| Compound | Space group | System | Functional | Remark | Result |
|---|---|---|---|---|---|
| Σ5 (310)[001] symmetric tilt grain boundary of Cu3Au-type Al3Sc with substitutional Cu on Al sites | - | 1.89 solute atoms per nm² | PBEsol + Landauer transport | the same calculation in r2SCAN missed its lab check on pure metals' clean boundaries; may not be converged | specific resistance added to the clean boundary's 0.12 fΩ m²; specific resistance 1.88 fΩ m²; mean electron reflection probability 52.2 %; Landauer conductance per area 0.2776 ×10¹⁵ S/m² |
| Cu(111) (clean surface) | - | reaction HfCp(NMe2)3 → Hf(C5H5)(NMe2)2* + NMe2* (HfCp(NMe2)3 = (cyclopentadienyl)tris(dimethylamido)hafnium) at a full inhibitor layer of ethanethiol (bound by EtSH → C2H5S* + ½ H2; 6.1 per nm²), less one molecule per cell,, 1.48 nm² cell | optB88-vdW//r²SCAN+rVV10 | not checked against measurements; a surface atom is drawn up, over an unknown barrier; from a constrained structure, not a true saddle | transition-state energy (relative to the separated reactants) 1.61 eV; activation barrier (from the adsorbed state) 2.59 eV; shift of the transition-state energy by the inhibitor (inhibited less uninhibited surface, each at its best site) 2.00 eV |
| gas-phase dissociative ionization e⁻ + Ru(OMe)2 → Ru(OMe) + OCH3⁺ (rearranged) + 2 e⁻ | - | - | B2GP-PLYP-D3(BJ)//ωB97X-D3(BJ) | not checked against measurements | thermochemical threshold energy at 0 K 10.68 eV |
| alpha-quartz silica | P3_221 | N–F defect pair (N_{O}–F_{i}), charge 0, atom: F with 1 N at 1.45 Å, part of the defect | PBEsol ΔSCF on r²SCAN geometries | such values missed their lab check, which had only other elements | core-level F 1s binding-energy shift (relative to F on O's site at charge +1) -3.76 eV |
| elementary step CH3CH2C(O)CHCHCCHCH* + * → CH3CH2C(O)CCHCCHCH* + H* on Mo(110) | - | - | optB88-vdW//rev-vdW-DF2 | not checked against measurements | reaction energy (each species adsorbed separately) -0.44 eV |
| monoclinic HfO2 | P21/c | interstitial H next to interstitial O, charge +1, at a 3-fold site of O, C1 symmetry, atom: the defect's H, with 1 O and 1 Hf as neighbours | r2SCAN | - | single-atom (Einstein) wavenumber (stiffest axis, with all other atoms held) 3428 cm-1; single-atom (Einstein) wavenumber (middle axis, with all other atoms held) 874 cm-1; single-atom (Einstein) wavenumber (softest axis, with all other atoms held) 801 cm-1 |
| bare Rh(111) slab | - | C atom (bonded to 3 H and C) of intact adsorbed EtSH, coverage 1.01 per nm² | RPBE ΔSCF on r²SCAN+rVV10 geometries | its lab check passed, but had no case like this; at best metastable, as a reacted form is lower; the hole is probably overscreened in this small cell | core-level C 1s binding energy (from the Fermi level, calibrated to one measured line) 285.11 eV |
| the gas-phase dissociative ionization e⁻ + P2H4 → PH2PH + H⁺ + 2 e⁻ | - | parent molecule: diphosphane | r²SCAN-D4//ωB97X-D3(BJ) | not checked against measurements | thermochemical threshold energy at 0 K 16.77 eV |
| YTe2 | P4/nmm | r2SCAN structure | PBEsol + Boltzmann transport with a constant mean free path | the same calculation in r2SCAN missed its lab check; without dispersion, so weakly bound layers or chains may lie too far apart; may not be converged; so anisotropic that a polycrystal's value can lie far from the mean; numerically unsure, as it hardly conducts in one direction | apparent carrier density from the size of the mean Hall coefficient at 295 K 0.425 ×10²² cm⁻³ |
| OH* dissociation to H* and O* on the N/Ti-terminated TiN(100) surface | - | - | harmonic transition-state theory on rev-vdW-DF2 | this method missed its lab check on barriers | log10 of the forward rate constant in s⁻¹ (200 °C) 1.4; log10 of the forward rate constant in s⁻¹ (300 °C) 3.3; log10 of the forward rate constant in s⁻¹ (400 °C) 4.5; log10 of the backward rate constant in s⁻¹ (300 °C, per site at unit coverages) 7.8 |
| cubic TaN (tantalum nitride) | Fm-3m | randomly distributed N vacancies, 12.0 per 100 lattice sites, or 24% of the N sites, atoms at rest, averaged over directions | r²SCAN + Kubo-Greenwood on PBEsol geometries | not checked against measurements; the perfect host distorts too; part may come from the host's own distortion | residual resistivity 162 μΩ cm; residual resistivity per defect concentration 13 μΩ cm per % of sites |
| the gas-phase dissociative electron attachment e⁻ + AlMe2(StBu) → AlMe2 + StBu⁻ | - | - | ωB97M-V//ωB97X-D3(BJ) | not checked against measurements | thermochemical threshold energy at 0 K 2.01 eV |